First-principles data

Formula & System & Theory & Remark & BE vs. free NH radical (mid-gap EF in a-In2O3, positive = bound) [eV] \\
\hline
O vacancy decorated with NH near the interface of amorphous HfO2 on amorphous In2O3 & 0.0 Å into the a-HfO2 from interface 1 & HISS & one site in one model; a lower state of another sort isn't counted; a lower structure may be missing; the passivant doesn't stay bonded at the defect; the defect moves or rebonds away from this site; its depth differs with its charge; not checked against measurements & 4.55 \\